Simulation summary

- orthorhombic silicon diselenide (SiSe2) (space group Ibam, no. 72), in the unit cell of SiS2: PBE+D3(BJ) shear modulus (VRH average) 10.65 GPa, Hill Young's modulus E_H 28.49 GPa, Poisson's ratio (Voigt–Reuss–Hill average) 0.337
- monoclinic In3Ga2AlAs6 (space group Cm, no. 8): PET-OMAD-S (machine-learned potential) shear modulus (VRH average) 28.99 GPa, Hill Young's modulus E_H 74.58 GPa